SiC in F-43m (in shear on (001) along [100], other stresses relaxed) was studied in r²SCAN, where its minimum phonon frequency over q-points commensurate with a small supercell at a shear strain of 35% (excluding acoustic modes at Γ, imaginary given as negative) equals 5.64 THz. equiatomic iron-cobalt in Pm-3m, cubic ((110)[001] shear loading, all other σ_ij = 0) was studied in PBEsol (remark: past the first instability in PBEsol), where its minimum phonon frequency over q-points commensurate with a small supercell at a shear strain of 21% (excluding acoustic modes at Γ, imaginary given as negative) equals -2.44 THz. molybdenum disulfide in P6_3/mmc, hexagonal (2H, relaxed (pure) shear in the (10-10)[-12-10] system) was studied in r²SCAN+rVV10, where its minimum phonon frequency over q-points commensurate with a small supercell at a shear strain of 10.5% (excluding acoustic modes at Γ, imaginary given as negative) equals 0.80 THz and its minimum phonon frequency over q-points commensurate with a small supercell at a shear strain of 14% (excluding acoustic modes at Γ, imaginary given as negative) equals 0.74 THz. Within r²SCAN, palladium in Fm-3m, cubic (tensile axis ∥ [111], all other σ_ij = 0) (remark: a lower, probably false magnetic state was set aside) is found to have a lowest normal-mode frequency of a small supercell at tensile strain ε = 5% (centre-of-mass translations omitted, negative for an unstable mode) of 2.41 THz and a lowest normal-mode frequency of a small supercell at tensile strain ε = 7.5% (centre-of-mass translations omitted, negative for an unstable mode) of 2.08 THz. Within r²SCAN, tungsten in Pm-3n, cubic (A15-type structure, tensile axis [110], uniaxial stress state) is found to have a lowest normal-mode frequency of a small supercell at tensile strain ε = 10% (centre-of-mass translations omitted, negative for an unstable mode) of 2.19 THz and a lowest normal-mode frequency of a small supercell at tensile strain ε = 15% (centre-of-mass translations omitted, negative for an unstable mode) of 1.00 THz. CdTe in F-43m (in biaxial tension in (110), equal strains in the plane, free along its normal) was studied in r²SCAN (remark: past the first instability in r2SCAN), where its lowest phonon frequency at 12% biaxial strain (small-supercell wavevectors, translational modes excluded, negative if imaginary) equals -0.31 THz and its lowest phonon frequency at 14% biaxial strain (small-supercell wavevectors, translational modes excluded, negative if imaginary) equals -1.09 THz. Within PBEsol, trinickel aluminide in Pm-3m, cubic (L1_2 structure, uniaxial tension along [110], all other stress components relaxed) is found to have a lowest normal-mode frequency of a small supercell at tensile strain ε = 6.2% (centre-of-mass translations omitted, negative for an unstable mode) of 1.45 THz. ruthenium in Fm-3m, cubic ((111)[11-2] shear with a fixed superimposed hydrostatic pressure of 4 GPa, other stresses relaxed to their hydrostatic values, stress and strain in excess of the hydrostatic preload) was studied in r²SCAN, where its minimum phonon frequency over q-points commensurate with a small supercell at a shear strain of 7% (excluding acoustic modes at Γ, imaginary given as negative) equals 2.39 THz. cobalt in P6_3/mmc, hexagonal (under hydrostatic tension) was studied in PBEsol, where its lowest phonon frequency on a small supercell's q-grid at mean linear strain ε = 4% (zone-centre acoustic modes omitted, negative for an unstable mode) equals 2.84 THz and its lowest phonon frequency on a small supercell's q-grid at mean linear strain ε = 6% (zone-centre acoustic modes omitted, negative for an unstable mode) equals 1.29 THz. Within r²SCAN, TiO2 in I41/amd (anatase structure, in tension along [100], other stresses relaxed) is found to have a lowest normal-mode frequency of a small supercell at tensile strain ε = 2.5% (centre-of-mass translations omitted, negative for an unstable mode) of 1.11 THz. Within r²SCAN, PtAl2 in Fm-3m (fluorite-type structure, in shear on (111) along [11-2], other stresses relaxed) (remark: past the first instability in r2SCAN) is found to have a minimum phonon frequency over q-points commensurate with a small supercell at a shear strain of 17.5% (excluding acoustic modes at Γ, imaginary given as negative) of -0.69 THz, a minimum phonon frequency over q-points commensurate with a small supercell at a shear strain of 21% (excluding acoustic modes at Γ, imaginary given as negative) of -1.43 THz and a minimum phonon frequency over q-points commensurate with a small supercell at a shear strain of 31.5% (excluding acoustic modes at Γ, imaginary given as negative) of -2.03 THz. silicon nitride in P31c, trigonal (α-Si3N4-type, (0001)[-12-10] shear, other stresses relaxed) was studied in r²SCAN (remark: the indices depend on the axes' setting, which may be turned 180° about c from the usual one), where its frequency of the softest zone-centre optical mode under 29.8% shear strain (negative values denote imaginary modes) equals 4.92 THz.